Simulation summary

Within DFT-HSE06, tetragonal PbZrO₄ (110) (I4₁/a) (7.4-Å-thick slab) is found to have a mean distance to the nearest neighbour of 2.043 Å, a distance between the film's outermost nuclei of 5.826 Å and a shortest distance between two atoms of 1.968 Å.

Within DFT-HSE06, orthorhombic CdPb₃S₄ (100) (Imm2) (10.1-Å-thick slab) is found to have a mean distance to the nearest neighbour of 2.592 Å, a distance between the film's outermost nuclei of 8.437 Å and a shortest distance between two atoms of 2.384 Å.

The (100) surface of Ni6GeTe2 (I4mm) (3.7 Å film) was studied in DFT-PBEsol, where its mean distance to the nearest neighbour equals 2.384 Å, its distance between the film's outermost nuclei equals 3.501 Å and its shortest distance between two atoms equals 2.296 Å.

Within DFT-r2SCAN, the (10-10) surface of La3Pt2NiSn3 (P-62m) (13.1 Å film) is found to have a mean distance to the nearest neighbour of 2.869 Å, a distance between the film's outermost nuclei of 11.77 Å and a shortest distance between two atoms of 2.709 Å.

zircon-type CrLuO₄ (110) (7.4-Å-thick slab) was studied in DFT-r2SCAN, where its mean distance to the nearest neighbour equals 1.777 Å, its distance between the film's outermost nuclei equals 6.914 Å and its shortest distance between two atoms equals 1.653 Å.

hexagonal Bi₂AuMg₆ (101̄0) (P6̄2m) (6.6-Å-thick slab) was studied in DFT-r2SCAN, where its mean distance to the nearest neighbour equals 2.834 Å, its distance between the film's outermost nuclei equals 4.861 Å and its shortest distance between two atoms equals 2.743 Å.

Within DFT-r2SCAN, monoclinic V₂Ti₃C₅ (010) (C2/m) (4.2-Å-thick slab) is found to have a mean distance to the nearest neighbour of 2.041 Å, a distance between the film's outermost nuclei of 2.157 Å and a shortest distance between two atoms of 1.971 Å.

Within DFT-r2SCAN, rhombohedral In₂Ti₂N (101̄1) (R3̄m) (8.1-Å-thick slab) is found to have a mean distance to the nearest neighbour of 2.410 Å, a distance between the film's outermost nuclei of 7.460 Å and a shortest distance between two atoms of 2.010 Å.

A (112̄0)-oriented slab of GaVO₂ (approximately 8 Å thick, indexed in the ordered unit cell, with In on the outermost Ga sites) was studied in DFT-PBEsol, where its mean distance to the nearest neighbour equals 1.948 Å, its height between the outermost atoms equals 7.225 Å and its distance from a replaced site to the nearest atom of the rest of the film equals 2.287 Å.

Within DFT-r2SCAN, tetragonal Al₄CuCo₂Ru (100) (I4/mmm) (7.9-Å-thick slab) is found to have a mean distance to the nearest neighbour of 2.463 Å, a distance between the film's outermost nuclei of 6.102 Å and a shortest distance between two atoms of 2.404 Å.

Within DFT-r2SCAN, tetragonal Ga₃AgBa (100) (I4mm) (6.7-Å-thick slab) is found to have a mean distance to the nearest neighbour of 2.775 Å, a distance between the film's outermost nuclei of 4.796 Å and a shortest distance between two atoms of 2.535 Å.

Within DFT-PBEsol, tetragonal Sn₄Ni (100) (P4/nbm) (9.4-Å-thick slab) is found to have a mean distance to the nearest neighbour of 2.565 Å, a distance between the film's outermost nuclei of 8.598 Å and a shortest distance between two atoms of 2.527 Å.

Within DFT-PBEsol, hexagonal close-packed barium (101̄0) (11.3-Å-thick slab) is found to have a mean distance to the nearest neighbour of 4.243 Å, a distance between the film's outermost nuclei of 8.411 Å and a shortest distance between two atoms of 4.221 Å.

The (100) surface of CaAu2GaGe (P4/nmm) (8.6 Å film) was studied in DFT-r2SCAN, where its mean distance to the nearest neighbour equals 2.668 Å, its distance between the film's outermost nuclei equals 7.475 Å and its shortest distance between two atoms equals 2.520 Å.

Within r2SCAN+D3(BJ), a sheet of Cu2MoCl6 (R3) (2 layers) is found to have a mean distance to the nearest neighbour of 2.231 Å, a height between the outermost atoms of 8.672 Å and a mean spacing of the layers of 5.781 Å.

The (101) surface of Ca5Pd4Au (P4/mmm) (13.7 Å film) was studied in DFT-r2SCAN, where its mean distance to the nearest neighbour equals 2.925 Å, its distance between the film's outermost nuclei equals 13.00 Å and its shortest distance between two atoms equals 2.793 Å.

orthorhombic In₅Ag (010) (Cmmm) (6.5-Å-thick slab) was studied in DFT-r2SCAN, where its mean distance to the nearest neighbour equals 3.201 Å, its distance between the film's outermost nuclei equals 4.485 Å and its shortest distance between two atoms equals 3.201 Å.

Within DFT-r2SCAN, rhombohedral Au₂Co₃Ta₂ (0001) (R3̄m) (6.6-Å-thick slab) is found to have a mean distance to the nearest neighbour of 2.512 Å, a distance between the film's outermost nuclei of 5.216 Å and a shortest distance between two atoms of 2.440 Å.

Within DFT-r2SCAN, the (100) surface of Sr2ZrTiO6 (I4/m) (8.4 Å film) is found to have a mean distance to the nearest neighbour of 2.050 Å, a distance between the film's outermost nuclei of 7.696 Å and a shortest distance between two atoms of 1.766 Å.

orthorhombic GaPd₂Y (100) (Pnma) (3.6-Å-thick slab) was studied in DFT-r2SCAN, where its mean distance to the nearest neighbour equals 2.592 Å, its distance between the film's outermost nuclei equals 2.237 Å and its shortest distance between two atoms equals 2.519 Å.

A (001)-oriented slab of Sn₄Au (roughly 10 Å in thickness, outermost Sn sites occupied by In) was studied in DFT-PBEsol, where its mean distance to the nearest neighbour equals 2.745 Å, its height between the outermost atoms equals 8.305 Å and its distance from a replaced site to the nearest atom of the rest of the film equals 2.707 Å.

Within DFT-r2SCAN, orthorhombic RuHfSi (100) (Pnma) (6.4-Å-thick slab) is found to have a mean distance to the nearest neighbour of 2.453 Å, a distance between the film's outermost nuclei of 5.953 Å and a shortest distance between two atoms of 2.324 Å.

Within r2SCAN+rVV10, a 2D slab of orthorhombic CoTeMoO₆ (P2₁2₁2) (1L nanosheet) (remark: not the ground state) is found to have a mean distance to the nearest neighbour of 1.846 Å, a height between the outermost atoms of 7.483 Å, a lattice constant a of 5.013 Å and a lattice constant b of 5.232 Å.

rhombohedral TiZrC₂ (112̄0) (R3̄m) (8.0-Å-thick slab) was studied in DFT-r2SCAN, where its mean distance to the nearest neighbour equals 2.151 Å, its distance between the film's outermost nuclei equals 6.348 Å and its shortest distance between two atoms equals 2.047 Å.